formula, symmetry, system, functional, remark, result
NbMoSe4, Pmma, "As substituting for Se (next to 1 Mo and 2 Nb), 1 in 16", PBE+D3(BJ), -, mean density of states in a window of roughly ±0.4 eV centred on E_F 0.538 states/eV per atom
covellite CuS, P63/mmc, "As substituting for S (4-fold site), 16.7% As", PBE+D3(BJ), -, mean density of states in a window of roughly ±0.4 eV centred on E_F 0.335 states/eV per atom
ordered Zr0.5Ti0.5N, "R-3m, no. 166", -, RPBE, -, mean density of states in a window of roughly ±0.4 eV centred on E_F 0.386 states/eV per atom
Sn4Te3S3Se2, -, sheet, PBE, -, mean density of states in a window of roughly ±0.4 eV centred on E_F 0.205 states/eV per atom
MoN, "Amm2, no. 38", "(10-10) biaxial strain, ε_∥ = -3%", PBEsol, -, mean density of states in a window of roughly ±0.4 eV centred on E_F 0.513 states/eV per atom
Si4Ge3C, "P-43m, no. 215", "aluminum replacing silicon, substitution level 1/16", LDA, doubtful, mean density of states in a window of roughly ±0.4 eV centred on E_F 0.161 states/eV per atom
LiAg3Pd2H4, "Amm2, no. 38", -, PBE, doubtful: it relaxed to a cell whose proportions differ from the given one's by over 8%, mean density of states in a window of roughly ±0.4 eV centred on E_F 0.141 states/eV per atom; frequency of the highest optical mode at Γ in the computed cell 1592 cm-1; energy relative to the composition-weighted average of Li2PdH2 and Ag2PdH2 in their I4/mmm forms -7.402 meV per atom
TiCu, "P-6m2, no. 187", "neutral antisite titanium on the copper sublattice, supercell of 36 atoms", optB88-vdW, -, mean density of states in a window of roughly ±0.4 eV centred on E_F 1.047 states/eV per atom
Cu3PTe4, "I-42m, no. 121", -, PBEsol, -, mean density of states in a window of roughly ±0.4 eV centred on E_F 0.307 states/eV per atom
Li2IrGa, "F-43m, no. 216", "mercury replacing gallium, substitution level 1/8", PBE, -, mean density of states in a window of roughly ±0.4 eV centred on E_F 0.290 states/eV per atom
ordered Hf0.5Zr0.5N, "P-3m1, no. 164", "neutral antisite zirconium on the hafnium sublattice, supercell of 32 atoms", PBEsol, -, mean density of states in a window of roughly ±0.4 eV centred on E_F 0.256 states/eV per atom
BiRuO3, "R3c, no. 161", "tin replacing bismuth, substitution level 1/6", r2SCAN, doubtful, mean density of states in a window of roughly ±0.4 eV centred on E_F 0.557 states/eV per atom
La8Te, P-62m, "neutral La vacancy (12-fold site), 27-atom cell", PBE, -, mean density of states in a window of roughly ±0.4 eV centred on E_F 1.304 states/eV per atom
AlB2-type TiB2, -, "neutral oxygen at an interstitial site, supercell of 24 atoms", vdW-DF-C09, -, mean density of states in a window of roughly ±0.4 eV centred on E_F 0.186 states/eV per atom
AlWRu, P3m1, "neutral Al vacancy, 27-atom cell", r2SCAN, -, mean density of states in a window of roughly ±0.4 eV centred on E_F 0.548 states/eV per atom
NbReSi, "P31m, no. 157", -, r2SCAN+SOC, -, mean density of states in a window of roughly ±0.4 eV centred on E_F 0.541 states/eV per atom
TiNbSiGe, "Cm, no. 8", "scandium replacing titanium, substitution level 1/8", r2SCAN, -, mean density of states in a window of roughly ±0.4 eV centred on E_F 0.438 states/eV per atom
In2SbBi, -, ultrathin sheet, r2SCAN, doubtful, mean density of states in a window of roughly ±0.4 eV centred on E_F 0.232 states/eV per atom
NbGe2, P6222, -, PW91, -, mean density of states in a window of roughly ±0.4 eV centred on E_F 0.366 states/eV per atom
CuSnO2, P4mm, "Au substituting for Cu, 1 in 8", LDA, doubtful, mean density of states in a window of roughly ±0.4 eV centred on E_F 0.410 states/eV per atom
Sr4PtAu3As4, "P6_3/mmc, no. 194", "neutral strontium interstitial, supercell of 24 atoms", PBE, doubtful, mean density of states in a window of roughly ±0.4 eV centred on E_F 0.228 states/eV per atom
Cu2NF, "P-4m2, no. 115", -, LDA, -, mean density of states in a window of roughly ±0.4 eV centred on E_F 0.344 states/eV per atom
ordered Hf0.25Ti0.75Si, "Pm, no. 6", "neutral titanium-site vacancy (site 3 of 3), supercell of 32 atoms", PBE, -, mean density of states in a window of roughly ±0.4 eV centred on E_F 0.446 states/eV per atom
CuBiO3, R-3c, -, PBEsol, -, mean density of states in a window of roughly ±0.4 eV centred on E_F 0.628 states/eV per atom
ordered In0.8Ga0.2Sb, "R3m, no. 160", "tellurium replacing antimony (site 1 of 5), Te doping level: 6.67%", LDA, -, mean density of states in a window of roughly ±0.4 eV centred on E_F 0.120 states/eV per atom
Ti6AlSiC4, P-6m2, "B substituting for C (site 1 of 2), 1 in 16", r2SCAN, -, mean density of states in a window of roughly ±0.4 eV centred on E_F 0.295 states/eV per atom
YPtZn, "I4mm, no. 107", -, r2SCAN, -, mean density of states in a window of roughly ±0.4 eV centred on E_F 0.365 states/eV per atom
Ta3W4Mo, "Pmm2, no. 25", -, r2SCAN, -, mean density of states in a window of roughly ±0.4 eV centred on E_F 0.720 states/eV per atom
WMo5, "P4/mmm, no. 123", -, WC, -, mean density of states in a window of roughly ±0.4 eV centred on E_F 0.603 states/eV per atom
Si3CGe2, "I-4m2, no. 119", -, PBEsol, -, mean density of states in a window of roughly ±0.4 eV centred on E_F 0.142 states/eV per atom
Ti2Ni2GeSi, "Pmn2_1, no. 31", -, PBE, -, mean density of states in a window of roughly ±0.4 eV centred on E_F 0.533 states/eV per atom
Ag2NiSn, "P4/nmm, no. 129", -, PBEsol, -, mean density of states in a window of roughly ±0.4 eV centred on E_F 0.449 states/eV per atom